Calculated properties

Crystal & Symmetry & System & Method & Remark & Result \\
\hline
cleavage of the Si–O bond in Si(CH$_3$)(OH)$_2$-OSiH$_3$, a molecular model of low-k organosilicate glass, by aqueous HF & - & 2 additional explicit water molecules, 1 M etchant, associative mechanism & PBE0-D3(BJ)/SMD//B3LYP-D4 & this method missed its lab check & relative Gibbs energy of the pre-reactive complex (25 °C, separated reactants as zero) 15.3 kJ mol⁻¹; free energy of TS1 with respect to the isolated reactants at 25 °C (Si–F formation with 2 H transfers) 69.1 kJ mol⁻¹; ΔG of the first intermediate (adduct) vs. separated reactants at 25 °C 66.0 kJ mol⁻¹; ΔG‡ of TS2 (2 H transfers) measured from the separated reactants at 25 °C 65.5 kJ mol⁻¹; relative Gibbs energy of the adduct INT2 (25 °C, separated reactants as zero) 48.9 kJ mol⁻¹; product-complex free energy at 25 °C, referenced to the free reactants 9.6 kJ mol⁻¹ \\
α-GaN & - & Mn$_{Ga}$-F$_{i}$, charge-state-specific ground-state geometry & DD-r2SCAN & not checked against measurements & algebraically smallest eigenvalue of P$_{ij}$, the elastic dipole tensor, in the +1 charge state with E$_F$ at the valence-band edge (positive if the crystal expands) 5.9 eV; intermediate principal value of the elastic dipole tensor (positive = expansive) for charge state +1, Fermi level at the VBM 9.0 eV; most positive principal value of the elastic dipole tensor for charge state +1, Fermi level pinned at the VBM (positive for an expansive defect) 10.7 eV \\
Zr(C$_4$H$_4$O$_5$)(H$_2$O)$_5$²⁺ (aq) & - & distorted capped trigonal prismatic, singlet, ligand bound by 1 alcohol O and 1 carboxyl O, protonated at carboxyl O; ligand, in any protonation state: L-malate & B3LYP-D4/C-PCM with no outer waters & - & maximum harmonic frequency ω$_{max}$ 3810 cm-1 \\
loss of one H atom from adsorbed Ir(CH$_2$CHCH$_2$)(CO)$_3$ to the Ir(111) surface, leaving Ir(CH$_2$CCH$_2$)(CO)$_3$* and H*, at a NH precoverage of 5.6 per nm² & - & 1.61 nm² surface supercell & optB88-vdW//rev-vdW-DF2 & the same calculation in rev-vdW-DF2 missed its lab check on clean surfaces' barriers; a bond is so stretched that an adsorbate may be little more than its pieces; a ligand is bound by another atom than usual; the layer rearranges into a higher form than its reference, and a lower one may exist; an adsorbed state may be short-lived; the layer has a lower arrangement that the search missed; the search may have missed a lower arrangement of the layer & activation energy from the adsorbed reactant 0.41 eV \\
Cl solute at the (21$\bar{3}$1) twin boundary in hexagonal close-packed Ru & - & 1 solute atom per 0.93 nm² & DFT-PBEsol & only its sign in r2SCAN was checked against measurements & ΔW$_{sep}$ per solute atom (Rice-Wang), as-cleaved solute site, negative for embrittlement -3.60 eV \\
OH-terminated amorphous SiO$_2$ (4.1 OH nm⁻²) & - & reaction O-H* + O-SiHMe(OEt)* → (O)2SiHMe* + EtOH (later ligand exchange; following O-H* + SiHMe(OEt)2 → O-SiHMe(OEt)* + EtOH; the grafted Si is bonded to one O of the surface), 1.45 nm² surface cell & r2SCAN+rVV10 & one patch of a glass that a learned potential made; the reference surface relaxed to a lower form & position of the slab's highest filled level on the vacuum scale prior to the reaction step -7.80 eV; lowest unoccupied orbital energy of the unreacted slab on the vacuum scale -1.56 eV; change in outward dipole moment per cell from the initial surface to the transition state -0.07 e Å \\
the reaction MoCp(CO)2(NO)* → Mo(CO)2(NO)* + (Cp)* on Mo(321) precovered with 10.8 H per nm² & - & 1.67 nm² cell & rev-vdW-DF2 & this method missed its lab check on clean surfaces' barriers; the barrier may be far too high, as the path may not begin at the reactant's lowest pose; only an estimate, as no saddle converged; the clean surface's value is doubtful & change in apparent activation energy relative to the clean surface, both measured from the gas phase 2.95 eV \\
monoclinic HfO$_2$ & P2$_1$/c & In$_{Hf}$-H$_{i}$, charge +1, spin 1/2, about C1 symmetry, nucleus: O with 2 Hf at 2.07 to 2.11 Å and 1 O at 2.32 Å, with the most spin & r2SCAN on HSE06 geometries & in a test radical the isotropic part was over 25% off the all-electron value & isotropic part of the ¹⁷O hyperfine tensor -79.0 MHz; anisotropic ¹⁷O hyperfine coupling constant b (A∥ = a + 2b) -88.6 MHz \\
TaAl3 & I4/mmm & D022 structure, in uniaxial strain normal to (001), lateral lattice held & DFT-r2SCAN & past the first instability in r2SCAN & frequency of the softest non-translational phonon mode in a small supercell under 18% tensile strain (negative values denote imaginary modes) -1.42 THz; frequency of the softest non-translational phonon mode in a small supercell under 21% tensile strain (negative values denote imaginary modes) -2.12 THz \\
interstitial Si near the interface of SiO2 on Si(001) (model 3) & - & 1.0 Å inside a-SiO$_2$ from interface 1, coordinated by 3 O (q = +2) or by 1 H and 3 Si (q = 0) & HISS & one site in one model; one charge is only metastable; the defect moves or rebonds away from this site; the same calculation in HSE06 missed its lab check & energy of the +2/+1 charge transition level above the valence-band maximum of silicon -0.16 eV \\
gas-phase dissociation ZrCp(NH2)2 → Zr(NH2)2 + Cp & - & - & CCSD(T)//ωB97X-D3(BJ) & not checked against measurements; a ground state's spin is unsure & bond cleavage energy at 0 K 4.70 eV \\
BPSG oxide with atomic ratios B/Si = 3/14 and P/Si = 2/14 (simulation cell Si$_{28}$B$_6$P$_4$O$_{75}$) & - & reaction B-O + HBr → B-Br + H-O of one molecule with one B-O bond, attack on B in one BO3 unit, breaking a representative 1.38 Å bond to the O that bridges 1 B and 1 P at 142° & PBE0-D3(BJ) on r2SCAN+rVV10 geometries & not checked against measurements; the glass is a bond-switching model & pre-reaction complex (PRC) formation energy from the free gas molecule and the empty glass host -0.02 eV \\
In-Zn-O in the amorphous phase (In:Zn at. ratio 5:1) & - & O atom (bonded to 3 In and 1 Zn; 2.83 Å from the defect) at an O vacancy holding one H (charge +1; as H on metal; the missing O was bonded to 3 In; nearest metals In at 1.9 Å, In at 2.0 Å, In at 2.1 Å, Zn at 3.5 Å and In at 3.5 Å) & LAK on r2SCAN geometries & such values missed their lab check; a learned potential made the glass & electric quadrupole coupling constant C_Q of the O-17 nucleus 2.51 MHz \\
oxidative attack of aqueous HO$_2$⁻ on the Si–Ge bond of the SiF$_3$–Ge(SiH$_3$)$_3$ cluster model of SiGe & - & 3 additional explicit waters, etchant concentration 1 mol L⁻¹, via a stepwise oxidation mechanism, not the lowest route located & r2SCAN-D4/SMD//B3LYP-D4 & this method missed its lab check; ωB97M-V's barriers for Ge and SiGe are far above those from measured etch rates & ΔG‡(25 °C, largest rise from reactants or any earlier minimum) 18.1 kJ mol⁻¹ \\
monoclinic ZrO2 & P21/c & Sc on Zr's site next to Sc on Zr's site, charge -1, spin 1/2, about C1 symmetry, nucleus: O with 2 Zr at 2.02 to 2.05 Å and 1 Sc at 2.15 Å, 2.76 Å from the atom with the most spin & r2SCAN on HSE06 geometries & this charge is never the stable one & ¹⁷O quadrupolar coupling constant C$_Q$ 0.85 MHz; spin density integrated over the atom's Voronoi cell 0.033 electrons \\
AlAs & F$\bar{4}$3m & iron on the aluminum sublattice at the Al-core 30° Shockley partial dislocation, Burgers vector 1/6⟨112⟩, line along ⟨110⟩, glide plane (111), core structure: glide set, with its core atoms paired along the line, one defect per 16.1 Å of line & HSE06 on r2SCAN geometries & the same calculation in r2SCAN missed its lab check in Si; includes the potential of a charged line, which depends on the cell & defect–dislocation interaction energy, attraction counted as positive, Fermi energy 0.86 eV above the valence band edge 0.93 eV; defect–dislocation interaction energy, attraction counted as positive, Fermi energy 1.83 eV above the valence band edge 0.12 eV \\
wurtzite AlN & P6$_3$mc & Y$_{Al}$-V$_{Al}$, charge -1, spin 1, about Cs symmetry, nucleus: Al with 4 N at 1.87 to 1.89 Å, 1.88 Å from the atom with the most spin, mean of 2 alike & PBEsol on HSE06 geometries & the isotropic part lacks core polarization & isotropic component of the aluminum-27 hyperfine interaction -9.04 MHz; axial part b of the aluminum-27 hyperfine interaction (A∥ = A$_{iso}$ + 2b) 0.65 MHz \\
beta-Ga2O3 & C2/m & Si on Ga's site next to Ti on Ga's site, charge +1, spin 1/2, on the Ga site with 4 O at a mean 1.84 Å and the Ga site with 6 O at a mean 2.00 Å, about Cs symmetry, nucleus: Ga with 4 O at 1.82 to 1.86 Å, 3.3 Å from the atom with the most spin, mean of 2 alike & DFT-HSE06 & - & ⁶⁹Ga quadrupolar coupling constant C$_Q$ 13.8 MHz; nuclear quadrupole coupling asymmetry η 0.77; spin density integrated over the atom's Voronoi cell 0.003 electrons; local s-channel spin population (PAW-sphere projection) 0.002 electrons; net p-electron spin within the atom's projector augmented-wave sphere 0.002 electrons \\
dimerized Si(100)-(2×1) slab with one Si–NH$_2$ and one Si–H bond per dimer (all Si–NH$_2$ on the same side of the row) & - & band of the Mo-Cl stretch of Cl bonded to Mo (mixed with the wag of NH2 bonded to Si; motion of the slab's own bonds; 2 modes per cell) at the reacting site after the step N-H* + MoO2Cl2 → N-MoO2Cl* + HCl, 1.2 nm² supercell & DFT-PBEsol & not checked against measurements; the product may have lower forms & I$_{IR}$ per cell (E ⊥ surface) 20 km/mol \\
aqueous conversion of [Mn(C6H5O2)(H2O)4]⁺ (octahedral, sextet, ligand bound by 1 phenolic O and 1 phenolic OH, protonated at coordinated phenolic O) to [Mn(C6H5O2)(H2O)3]⁺ (trigonal bipyramidal, sextet, ligand bound by 1 phenolic O and 1 phenolic OH, protonated at coordinated phenolic O) & - & balanced by liquid water; ligand, in any protonation state: catecholate & ωB97M-V/SMD//B3LYP-D4 with no outer waters & not checked against measurements & standard free energy change ΔG° at 25 °C 16.4 kJ mol⁻¹ \\
bulk Y2O3 & Ia-3 & etch reaction 1/2 Y2O3(s) + 3 Hdmae(g) → Y(dmae)3(g) + 1.5 H2O(g) (dmae = 2-dimethylaminoethoxide) & HSE06-D3(BJ)//r2SCAN+rVV10 & only r2SCAN+rVV10 has a lab check's verdict & overall reaction energy per removed atom 1.28 eV \\
In-Ga-O in the amorphous phase (In:Ga at. ratio 1:5) & - & O atom (bonded to 3 Ga; 2.44 Å from the defect) at an O vacancy with one H 4.1 Å away (charge +1; as H on metal; the missing O was bonded to 3 Ga; the metals nearest to the vacant site are Ga at 2.2 Å, Ga at 2.6 Å, Ga at 2.9 Å, Ga at 3.1 Å and Ga at 3.1 Å) & DFT-r2SCAN & not checked against measurements; a learned potential made the glass; without the cell's charged background, about 0.2 eV higher per unit of positive charge; with the core hole its sign may differ & ΔE$_B$(O 1s, initial state) with respect to the pristine-film O average 1.08 eV; change in the atom's initial-state O 1s binding energy on introducing the defect 0.77 eV \\
gaseous Si(N(CH3)2)3(SCH3) & - & - & ωB97X-D3(BJ) & - & dipole moment μ 1.79 D \\
hydrolytic cleavage of the germanium–silicon bond of the SiGe model compound GeH(SiH$_3$)$_2$-SiH$_3$ by H$_3$O⁺ in aqueous acid & - & 3 explicit H2O added, c(etchant) = 1 mol/L, alternative path other than the lowest found, dissociative & r2SCAN-D4/SMD//B3LYP-D4 & this method missed its lab check; rough, as a constrained structure stands in for a saddle; ωB97M-V's barriers for Ge and SiGe are far above those from measured etch rates & ΔG‡(25 °C, largest rise from reactants or any earlier minimum) 198.3 kJ mol⁻¹ \\